{"compound": "BaCaSn", "space_group": "Pnma", "system": "start: r²SCAN", "method": "G0W0 from r2SCAN", "lowest direct QP gap from one-shot GW starting from r2SCAN [eV]": 0.81, "lowest direct bandgap relative to the fundamental bandgap (one-shot GW from r2SCAN) [eV]": 0.06}
{"compound": "NaSbSe₂", "space_group": "P2₁/c, No. 14", "system": "start: r²SCAN", "method": "G0W0 from r2SCAN", "lowest direct QP gap from one-shot GW starting from r2SCAN [eV]": 1.50, "lowest direct bandgap relative to the fundamental bandgap (one-shot GW from r2SCAN) [eV]": 0.21, "experiment": "NaSbSe2 (Fm-3m): band gap = 1.3 eV (298 K, approximate)"}
{"compound": "rock-salt BaS", "space_group": "Fm-3m", "system": "start: r²SCAN", "method": "G0W0 from r2SCAN", "lowest direct QP gap from one-shot GW starting from r2SCAN [eV]": 4.01, "lowest direct bandgap relative to the fundamental bandgap (one-shot GW from r2SCAN) [eV]": 0.14, "experiment": "smallest direct gap = 3.94 eV (NaCl type, single crystal, 2 K, direct gap at X point)"}
{"compound": "cesium silver vanadium sulfide (Cs₂AgVS₄)", "space_group": "Fddd, No. 70", "system": "start: r²SCAN", "method": "G0W0 from r2SCAN", "lowest direct QP gap from one-shot GW starting from r2SCAN [eV]": 3.11, "lowest direct bandgap relative to the fundamental bandgap (one-shot GW from r2SCAN) [eV]": 0.16}
{"compound": "RhAgP₂Se₆", "space_group": "P3̄1c, No. 163", "system": "start: r²SCAN", "method": "G0W0 from r2SCAN", "lowest direct QP gap from one-shot GW starting from r2SCAN [eV]": 1.43, "lowest direct bandgap relative to the fundamental bandgap (one-shot GW from r2SCAN) [eV]": 0.04}
{"compound": "SrAl2Se4", "space_group": "Ama2", "system": "start: r²SCAN", "method": "G0W0 from r2SCAN", "lowest direct QP gap from one-shot GW starting from r2SCAN [eV]": 4.69, "lowest direct bandgap relative to the fundamental bandgap (one-shot GW from r2SCAN) [eV]": 0.08}
{"compound": "sodium lanthanum sulfide (NaLaS₂)", "space_group": "R3̄m, No. 166", "method": "G0W0 from r2SCAN", "lowest direct QP gap from one-shot GW starting from r2SCAN [eV]": 4.42, "lowest direct bandgap relative to the fundamental bandgap (one-shot GW from r2SCAN) [eV]": 0.50}
{"compound": "CdS2O7", "space_group": "P21/c", "system": "start: r²SCAN", "method": "G0W0 from r2SCAN", "lowest direct QP gap from one-shot GW starting from r2SCAN [eV]": 8.04, "lowest direct bandgap relative to the fundamental bandgap (one-shot GW from r2SCAN) [eV]": 0.00}
{"compound": "calcium indium arsenide (Ca₃InAs₃)", "space_group": "Pnma, No. 62", "system": "start: r²SCAN", "method": "G0W0 from r2SCAN", "lowest direct QP gap from one-shot GW starting from r2SCAN [eV]": 1.62, "lowest direct bandgap relative to the fundamental bandgap (one-shot GW from r2SCAN) [eV]": 0.00}
{"compound": "In₂Ba₇Se₆F₈", "space_group": "C2/m, No. 12", "method": "G0W0 from r2SCAN", "lowest direct QP gap from one-shot GW starting from r2SCAN [eV]": 2.79, "lowest direct bandgap relative to the fundamental bandgap (one-shot GW from r2SCAN) [eV]": 0.00}
{"compound": "sodium lithium gallium arsenide (Na₂LiGaAs₂)", "space_group": "Cmce, No. 64", "method": "G0W0 from r2SCAN", "lowest direct QP gap from one-shot GW starting from r2SCAN [eV]": 1.85, "lowest direct bandgap relative to the fundamental bandgap (one-shot GW from r2SCAN) [eV]": 0.00}
{"compound": "NaGaOS", "space_group": "Pmc21", "method": "G0W0 from r2SCAN", "lowest direct QP gap from one-shot GW starting from r2SCAN [eV]": 5.00, "lowest direct bandgap relative to the fundamental bandgap (one-shot GW from r2SCAN) [eV]": 0.06}